- dissociation of adsorbed Ta(C2H5)I4 into Ta(C2H4)I4* and H* on Al-terminated Al3Ta(110): r2SCAN+rVV10//rev-vdW-DF2 (remark: the same calculation in rev-vdW-DF2 missed its lab check) activation energy from the adsorbed reactant 1.37 eV
- amorphous MoO3 with 4.1 OH per nm² (a model of molybdenum's native oxide) versus amorphous SiO2 with 4.1 OH per nm², initial uptake of bis(tert-butylimido)bis(dimethylamido)molybdenum with no inhibitor, precursor at 10 Pa: transition-state theory on rev-vdW-DF2//r2SCAN+rVV10 (no better than guessing on published processes) (remark: this method missed its lab check on sticking probabilities; first steps on ideal surfaces, not a film's selectivity; one patch of a glass that a learned potential made; the slab has a lower form; this approach missed its lab check on selectivity; uptake on SiO2 may be too high; uptake on oxidised Mo may be too high) log₁₀ of the uptake selectivity ratio, oxidized Mo over SiO2, at 150 °C 0.0, log₁₀ of the uptake selectivity ratio, oxidized Mo over SiO2, at 250 °C 0.0, log₁₀ of the uptake selectivity ratio, oxidized Mo over SiO2, at 350 °C 0.0
- low-density a-InGaZnO4 (ρ = 5.53 g/cm³), O atom (bonded to 3 In; 2.63 Å from the defect) at an O vacancy holding one H (charge -1; as H on metal; the missing O was bonded to 2 In and 1 Zn; nearest metals Zn at 1.7 Å, In at 1.7 Å, In at 2.3 Å, Zn at 3.2 Å and In at 3.3 Å): DFT-r2SCAN (remark: such values missed their lab check; a learned potential made the glass; metals trap two of the electrons, and in HSE06 such forms are almost never as stable as charge +1; the sign means little, as η is near 1) C_Q(¹⁷O) 3.41 MHz, quadrupole asymmetry parameter η 0.92
- NiSi (nickel silicide) (No. 62), Li atom occupying a Ni lattice site: DFT-r2SCAN QTAIM atomic charge q(Li) 0.82 e, atomic magnetic moment of lithium 0.0 Bohr magnetons, V_rel 3.0 Å^3, closest Li-Si contact 2.33 Å, closest Li-Ni contact 2.58 Å
- interstitial molecular O2 in amorphous In-Ga-Zn-O with In:Ga:Zn of 1:4:1, at a site beside a void where it rests at charge 0 as a triplet O2 molecule, with O bonded to Zn at 2.37 Å, and O bonded to Zn at 2.50 Å: HSE06 (relaxed in HSE06) (remark: a learned potential made the glass; not checked against measurements, and a related check on crystals missed; one site in one model) correlation energy U 0.71 eV
- Ruddlesden-Popper Sr4Ti3O10 with 1 Sr replaced by La and 1 Ti replaced by Al per 2 formula units, lowest-energy config. found, stress σ = 0, s.g. C2: r2SCAN+rVV10 (remark: not checked against measurements) average Al bond length 1.923 Å, shortest Al–ligand distance 1.900 Å, ECN of Al 6, maximum aluminum offset with respect to its site in the ideal structure 0.06 Å, maximum oxygen offset with respect to its site in the ideal structure 0.31 Å
- ZnO (zinc oxide), As atom occupying an O lattice site, ground-state configuration in each charge state: DFT-HSE06 (remark: not checked against measurements) formation energy change ΔE_form at the VBM for defect charge -1 and a -1.5% hydrostatic change in cell volume 224 meV, formation energy change ΔE_form at the VBM for defect charge -1 and a +1.5% hydrostatic change in cell volume -221 meV, change in defect formation energy at -2% biaxial strain in the (001) plane for charge state -1, with the Fermi level at the VBM 270 meV, change in defect formation energy at +2% biaxial strain in the (001) plane for charge state -1, with the Fermi level at the VBM -315 meV, formation enthalpy change of the defect in charge state -1 with uniaxial loading along [100] to -1% strain, preferred orientation, Fermi energy at the valence-band edge 22 meV, formation enthalpy change of the defect in charge state -1 with uniaxial loading along [100] to +1% strain, preferred orientation, Fermi energy at the valence-band edge -60 meV
- an isolated pair of neutral C and Al atoms, lowest electronic state found, spin-unrestricted: scalar-relativistic Hartree-Fock (remark: unlike r2SCAN's) net unpaired electron count at an internuclear distance of 1.5 Å 3
- intermetallic Zr4Al3 (No. 191), Zr vacancy, Wyckoff multiplicity 2, site symmetry -6m2: PBEsol + dilute-defect thermodynamics (remark: the same calculation in r2SCAN missed its lab check on diffusion in compounds) Arrhenius formation energy at 300 °C at exact stoichiometry 3.67 eV, apparent activation energy of defect formation at 300 °C for a 0.2 at.% Al excess 3.07 eV, apparent activation energy of defect formation at 300 °C for a 0.2 at.% Zr excess 4.28 eV
- vacuum-separated ZrO2 (011) slab containing 8 cation planes and constructed from the non-centrosymmetric orthorhombic structure (space group Pca2_1), polar axis: c, biaxial strain: -3%, adsorbates: none, face labels: by as-cut polarization: r2SCAN+rVV10 (remark: not checked against measurements; the film left that phase as it relaxed, and what it became depends on the search) half the slab's total excess 2D stress along the 5.12 Å lattice vector (tensile positive) -2.44 N/m, surface excess stress per side of the slab, at right angles to the 5.12 Å cell axis (negative if compressive) 10.26 N/m, magnitude of the excess shear stress per face along the 5.12 Å cell edge 0.02 N/m
- pristine Rh(111) surface, reaction GaMe3 → GaMe2* + Me* (dissociative adsorption), slab model with a 0.99 nm² lateral cell: r2SCAN+rVV10 (remark: other bonds change too; r2SCAN+rVV10's magnetism here may be an artefact) change in the product's energy relative to the separated reactants on including ZPE -0.02 eV
- a-InGaZnO (In:Ga:Zn = 3:1:1), O atom (neighbours In at 2.10 Å (which has 5 O), In at 2.12 Å (6 O), In at 2.12 Å (5 O); 2.23 Å from the defect) at an O vacancy (charge +2; the missing O was bonded to 3 In; nearest metals In at 2.2 Å, In at 2.2 Å, In at 2.7 Å, In at 3.4 Å and In at 3.6 Å): LAK ΔSCF on r2SCAN geometries (remark: not checked against measurements; a learned potential made the glass; includes a lasting rearrangement of the glass; without the cell's charged background, about 0.2 eV higher per unit of positive charge) oxygen 1s core-level binding energy minus its mean value in the film without defects 0.44 eV
- gaseous Ru(acac)(cod), name: (acetylacetonato)(1,5-cyclooctadiene)ruthenium: binary-encounter-Bethe (BEB) theory on Hartree-Fock orbitals with an ωB97M-V threshold (remark: not checked against measurements; Hartree-Fock's electronic state may differ from DFT's) maximum total electron ionization cross section σ_max 38.7 Å², electron energy at the peak of the ionisation cross section 78 eV
- amorphous In-Ga-Zn oxide (In:Ga:Zn = 2:1:1), O atom (of a hydroxyl; neighbours Ga at 2.03 Å (which has 5 O), In at 2.30 Å (4 O); H at 0.980 Å; 0.98 Å from the defect) at interstitial H (charge -1; as a hydroxyl; nearest metals Ga at 2.4 Å, Ga at 2.7 Å, In at 2.7 Å, Ga at 2.8 Å and Ga at 3.1 Å): r2SCAN ΔSCF (remark: a learned potential made the glass; the structure isn't a minimum in HSE06; it may ionize in a larger cell; metals trap two of the electrons, and in HSE06 such forms are almost never as stable as charge +1; without the cell's charged background, about 0.2 eV higher per unit of positive charge) oxygen 1s core-level binding energy minus its mean value in the film without defects 1.14 eV
- vapor-phase conversion of RhCl3 and Al(C2H5)3 into Rh(C2H5)Cl2 and Al(C2H5)2Cl by exchange of ligands: CCSD(T)//ωB97X-D3(BJ) (remark: not checked against measurements; a ground state's spin is unsure) heat of reaction ΔH at 298 K -216.2 kJ/mol
- an isolated pair of neutral Ni and Cd atoms, lowest electronic state found, relative to the separate atoms: scalar-relativistic CCSD(T) (remark: not checked against measurements) interaction energy ΔE_int at 0.8 Å 368.3 eV, interaction energy ΔE_int at 0.9 Å 232.5 eV, interaction energy ΔE_int at 1 Å 149.1 eV, interaction energy ΔE_int at 1.1 Å 96.14 eV, interaction energy ΔE_int at 1.2 Å 61.74 eV, interaction energy ΔE_int at 1.3 Å 39.52 eV
- Nb2SnC MAX phase, (10-10) single crystal, in-plane transport perpendicular to [-12-10], fully diffuse surface scattering (p = 0): r2SCAN + a Boltzmann size-effect model (remark: not checked against measurements; its bulk resistivity comes from a calculation that missed its lab check) electrical resistivity at T = 295 K for a square cross-section interconnect line with 5 nm width 70.6 micro-ohm cm, electrical resistivity at T = 295 K for a square cross-section interconnect line with 10 nm width 49.9 micro-ohm cm, electrical resistivity at T = 295 K for a square cross-section interconnect line with 20 nm width 39.7 micro-ohm cm
- O vacancy in an Mo(110)–a-Al2O3–Mo(110) sandwich containing 6.2 surplus O atoms per nm², interface 2, 1.2 Å from the electrode's outermost plane, site bonded to 1 Al and 3 Mo, 8.9×10¹³ /cm²: DFT-HSE06 (remark: one site in one model; not checked against measurements) formation energy with the electron reservoir at the electrode Fermi level and O2 molecules as the atomic reservoir 3.93 eV, scavenging energy for moving this site's O to an interstitial site inside the electrode (negative = favourable) 3.24 eV, ΔE(O: this site → nearer interface), negative if favorable 0.03 eV
- AlN (aluminum nitride), Se atom occupying a N lattice site, in the q = +1 charge state: DFT-HSE06 selenium–aluminum distance for the 3 closest aluminum neighbors 2.25 Å, longitudinal force constant Φ_L(Se–Al) for the 3 Al atoms nearest to Se 11.7 eV/Å², d(Se–Al) for the 4th nearest Al atom 2.33 Å, Se–Al stretching force constant for the 4th nearest Al atom 7.7 eV/Å²
- gas-phase reaction MoH4⁻ → MoH3⁻ + H: ωB97M-V//ωB97X-D3(BJ) (remark: not checked against measurements) ΔE of dissociation at 0 K 2.57 eV
- Si, Mn at an interstitial site, net spin moment: 4 μB for charge +1, 3 μB for charge 0: DD-r2SCAN (remark: such values missed their lab check) reorganization energy in charge state +1, from the optimized geometry of charge state 0 0.08 eV, S (q = +1, from the q = 0 geometry) 3.5, effective phonon energy ħΩ in charge state +1, along the +1/0 configuration coordinate 23 meV, reorganization energy in charge state 0, from the optimized geometry of charge state +1 0.08 eV, S (q = 0, from the q = +1 geometry) 3.3, effective phonon energy ħΩ in charge state 0, along the +1/0 configuration coordinate 23 meV
- cristobalite-like GeSe2 (I-42d), W on Ge's site: DD-RSH-CAM d_NN(W–Se) at q = -2 2.40 Å, magnitude of the W displacement from its lattice site for defect charge -2 0.46 Å
- amorphous In-Ga mixed oxide with a molar In-to-Ga ratio of 1:2, In atom (neighbours O at 2.07, 2.10, 2.16, 2.21, 2.41 and 2.47 Å; nearest metal Ga at 2.88 Å; 4.02 Å from the defect) at an O vacancy (charge +1; the missing O was bonded to 1 In and 2 Ga; nearest metals Ga at 1.7 Å, In at 2.1 Å, Ga at 2.5 Å, In at 3.1 Å and Ga at 3.6 Å): LAK on r2SCAN geometries (remark: not checked against measurements; a learned potential made the glass; the isotropic part lacks core polarization; this form is never the stable one in HSE06) ¹¹⁵In isotropic hyperfine coupling constant 99.0 MHz, A_min(¹¹⁵In) (hyperfine principal value of smallest magnitude) 97.0 MHz, ¹¹⁵In hyperfine interaction along the principal axis of second-strongest coupling 97.0 MHz, principal hyperfine parameter A_ii of ¹¹⁵In (largest in magnitude) 102 MHz
- loss of one H atom from adsorbed AlH(CH3)2 to the Al/Co-terminated CoAl(110) surface, leaving Al(CH3)2* and H*: rev-vdW-DF2 (remark: this method puts whole depositions too far uphill) reaction energy for separately adsorbed reactants and products -0.03 eV